Simulation summary

Pb2SO, sheet
functional: RPBE
remark: doubtful: the cell and its end members may not have kept one structure
ΔE_mix vs. isostructural 2D PbO and 2D PbS: 251.9 meV/atom